DFT results

Hf2Be17 (space group P6_3/mmc, No. 194) | r2SCAN | theoretical electronic band gap Eg with SOC included 0.00 eV
WIr3Ga2 (space group P4/mmm, No. 123) | r2SCAN | theoretical electronic band gap Eg with SOC included 0.00 eV
CaAu8Zn2 (space group C2/m, No. 12) | r2SCAN | theoretical electronic band gap Eg with SOC included 0.00 eV
CaAg2SbS4 (space group I-4m2) | r2SCAN | theoretical electronic band gap Eg with SOC included 0.00 eV
Y2Ag3Au2 (space group Cmmm, No. 65) | r2SCAN | theoretical electronic band gap Eg with SOC included 0.00 eV
Ag2Cr3TaS8 (space group Pm, No. 6) | r2SCAN | theoretical electronic band gap Eg with SOC included 0.00 eV
Li4Pa3PuSe8 (space group R-3m, No. 166) | r2SCAN | theoretical electronic band gap Eg with SOC included 0.00 eV
YIrP (space group I41md) | r2SCAN | theoretical electronic band gap Eg with SOC included 0.00 eV
Sr2Pt4Zn3Sb (space group P-4m2, No. 115) | r2SCAN | theoretical electronic band gap Eg with SOC included 0.00 eV
Mg2VIr3 (space group Cmmm, No. 65) | r2SCAN | theoretical electronic band gap Eg with SOC included 0.00 eV
Hg2SnSiAs4 (space group I-4) | HSE06 | theoretical electronic band gap Eg with SOC included 0.00 eV
Ta3Fe (space group P4/mmm, No. 123) | r2SCAN | theoretical electronic band gap Eg with SOC included 0.00 eV
Cu2ZnTe3 (space group Cc) | r2SCAN+rVV10 | theoretical electronic band gap Eg with SOC included 0.00 eV
CaIn6Bi (space group Cmmm, No. 65) | r2SCAN | theoretical electronic band gap Eg with SOC included 0.00 eV
La3Ni2PtSn3 (space group P-62m) | r2SCAN | theoretical electronic band gap Eg with SOC included 0.00 eV
La2IrCu (space group P4/mmm, No. 123) | r2SCAN | theoretical electronic band gap Eg with SOC included 0.00 eV
Ag2HfSn (space group P4/mmm, No. 123) | r2SCAN | theoretical electronic band gap Eg with SOC included 0.00 eV
ScHf3P4 (space group P2/c, No. 13) | r2SCAN | theoretical electronic band gap Eg with SOC included 0.00 eV
La2Pt4BiSb3 (space group P-4m2, No. 115) | HSE06 | theoretical electronic band gap Eg with SOC included 0.00 eV
CaIrZnSn (space group C2/m) | r2SCAN | theoretical electronic band gap Eg with SOC included 0.00 eV
PbOsO3 (space group Fd-3m, No. 227) | r2SCAN | theoretical electronic band gap Eg with SOC included 0.00 eV
PaAgSbN (space group P4/nmm, No. 129) | HSE06 | theoretical electronic band gap Eg with SOC included 0.00 eV
YSn3S6 (space group P21/m) | r2SCAN | theoretical electronic band gap Eg with SOC included 0.00 eV
Ba3Au3Zn8 (space group C2/m, No. 12) | r2SCAN | theoretical electronic band gap Eg with SOC included 0.00 eV
NaCePu2Se4 (space group P2/m, No. 10) | r2SCAN+rVV10 | theoretical electronic band gap Eg with SOC included 0.00 eV
Sc2FeAu (space group P4/mmm, No. 123) | r2SCAN | theoretical electronic band gap Eg with SOC included 0.00 eV
Hf2WMn3 (space group R-3m, No. 166) | r2SCAN | theoretical electronic band gap Eg with SOC included 0.00 eV
InSbSe2 (space group R-3m, No. 166) | HSE06 | theoretical electronic band gap Eg with SOC included 0.00 eV
Pt15ZnSn4 (space group P4/mmm, No. 123) | r2SCAN | theoretical electronic band gap Eg with SOC included 0.00 eV
Th3Au2Si4 (space group C2/m) | r2SCAN | theoretical electronic band gap Eg with SOC included 0.00 eV
Mn2CoPtN (space group P4/mmm, No. 123) | r2SCAN | theoretical electronic band gap Eg with SOC included 0.00 eV
La5FePb3 (space group P6_3/mcm, No. 193) | r2SCAN | theoretical electronic band gap Eg with SOC included 0.00 eV